Calculated properties

According to r2SCAN+U, Np₂BrF₆ (space group C2/m, no. 12) has a μ_Np of 3.05 μB and a μ_Br of -0.06 μB.

According to r2SCAN, Ba₂Pt₆GaB (space group R3̄m, no. 166) has an average volume per atom of 19.4 Å3/atom.